bare Co(0001) slab, C atom (bonded to H and 2 C, and to 2 Co of the surface; one of 2 alike) of intact adsorbed RuCp2, coverage 1.19 per nm² by r2SCAN+rVV10 (remark: partly dissociated, with a bond stretched by over 18%; at best metastable, as a reacted form is lower) => carbon–hydrogen bond length 1.09 Å, shortest C–C bond 1.46 Å, maximum bond distance r<sub>max</sub>(C–C) 1.53 Å, shortest C(adsorbate)–Co(surface) bond length 2.06 Å, longest adsorbate–surface C–Co bond 2.33 Å, perpendicular height above the outermost heavy atom of the adsorbate-free substrate 1.9 Å
Pt(MeCp)Me3 adsorbed on chlorinated rutile TiO2(110), with 2.6 terminal Cl and 2.6 bridging Cl per nm², coverage 0.87 per nm², intact by rev-vdW-DF2//r2SCAN+rVV10 (remark: not checked against measurements; depends on the slab's thickness) => E<sub>ads</sub> (negative for stable adsorption) -0.85 eV
amorphous In-Zn-O with In:Zn = 1:2, 84 O atoms, defect-free, quenched sample 3 by r²SCAN (remark: such values missed their lab check; a learned potential made the glass) => all-site mean magnitude of C_Q (e²qQ/h) for ¹⁷O 2.22 MHz, mean absolute ¹⁷O quadrupolar coupling constant C_Q over the 3 sites coordinated by 3 metal atoms 3.98 MHz, mean absolute ¹⁷O quadrupolar coupling constant C_Q over the 76 sites coordinated by 4 metal atoms 2.14 MHz, mean absolute ¹⁷O quadrupolar coupling constant C_Q over the 5 sites coordinated by 5 metal atoms 2.28 MHz
cubic Ni<sub>3</sub>Si (space group Pm-3m, No. 221), Ag solute, rich limits set by the pure elements or spontaneous vacancies, ignoring other compounds by RPBE on r2SCAN geometries (remark: not checked against measurements) => equilibrium activation energy for diffusion by the interstitial mechanism, relative to its most stable site (Ni-rich limit) 4.56 eV, equilibrium activation energy for diffusion by the interstitial mechanism, relative to its most stable site (Si-rich limit) 4.82 eV
bare cubic TaN(100), distorted, F atom (bonded to Ta of the surface; one of 2 alike) of reacted CF2 (split into C (on N and Ta) and 2 × F (on Ta)), coverage 0.65 per nm² by r2SCAN on r2SCAN+rVV10 geometries (remark: the thin slab distorts; the surface is metastable, as it has a lower form; other products may be lower) => Bader charge on F in the ground state -0.69 e, q<sub>Bader</sub>(F) with the core hole (hole charge included) 0.00 e, Bader electrons gained by the adsorbate upon core-hole creation (overestimates the charge transfer) 0.32
amorphous Ga-Zn oxide (Ga:Zn = 1:1), mean spectrum of 64 random O atoms, defect-free, 1 eV broadening, energy scale calibrated to ZnO's measured peak by r2SCAN with a full core hole (remark: not checked against measurements; a learned potential made the glass) => height of the only peak in the O K-edge absorption cross-section 1.06 Mb
splitting of surface-bound NH<sub>2</sub> into adsorbed NH and one hydrogen adatom on the silicon-terminated (112) face of tetragonal WSi<sub>2</sub> precovered with 7.2 nitrogen atoms per square nanometer, 1.24 nm² cell by optB88-vdW//rev-vdW-DF2 (remark: the same calculation in rev-vdW-DF2 missed its lab check on clean surfaces' barriers; the surface itself rearranges) => reaction barrier measured from the adsorbed reactant 1.59 eV, reverse E<sub>a</sub> relative to isolated adsorbed products 1.78 eV, ΔE<sub>TS</sub> relative to the clean surface (gas-phase reference for both) -0.28 eV
amorphous Ga-Zn-O with Ga:Zn = 2:1, O atom (bonded to 2 Ga and 1 Zn; 2.80 Å from the defect) at interstitial H (charge +1; as a hydroxyl; nearest metals Ga at 2.2 Å, Ga at 2.4 Å, Ga at 2.6 Å, Ga at 3.1 Å and Zn at 3.3 Å) by r²SCAN (remark: such values missed their lab check; a learned potential made the glass) => electric quadrupole coupling constant C_Q of the O-17 nucleus 4.25 MHz, electric-field-gradient (EFG) asymmetry η 0.43
InP(100)-(2×2), ending in P dimers with one H each, recoil ejection of H from the surface, kick along the outward normal to the H atom, which has 1 H-P bond to the surface and is outermost, 1.39 nm² cell at 0 K by r²SCAN (remark: not checked against measurements) => frozen-geometry removal energy E<sub>rem</sub> of neutral H 3.36 eV
Sc(Me-amd)3 adsorbed on Al/Sc-terminated Al3Sc(111) precovered with 2.5 CH3CH(CH2)CH3 per nm², 2.03 nm² cell, Me-amd: N,N'-dimethylacetamidinate by rev-vdW-DF2 => Bader net charge Q<sub>ads</sub> -0.50 e, adsorbate-induced work function change -0.92 eV, highest unscaled harmonic adsorbate frequency ω<sub>max</sub> 3080 cm⁻¹
Ru2Al3 (space group I4/mmm), Re on Ru's site, rich limits set by the pure elements or spontaneous vacancies, ignoring other compounds by optB86b-vdW on r2SCAN geometries (remark: not checked against measurements) => Re impurity formation energy in the Ru-rich limit, referenced to bulk Re 1.80 eV, Re impurity formation energy in the Al-rich limit, referenced to bulk Re 0.12 eV
substitutional nitrogen impurity (N_O) in amorphous In-Ga-Zn-O of composition In:Ga:Zn = 2:3:1, mean over sites by HISS (remark: a learned potential made the glass; not checked against measurements, and a related check on crystals missed; a single hole may be bound too weakly) => effective electron correlation energy (U) -0.09 eV